Simulation summary

DFT (LDA) gives magnesium telluride [F-43m] a Hill-averaged Poisson ratio of 0.357, a polycrystalline longitudinal sound velocity of 3.772 km s⁻¹, a transverse acoustic velocity vT in polycrystalline form of 1.778 km s⁻¹ and a Debye temperature derived from elastic moduli of 186.7 K.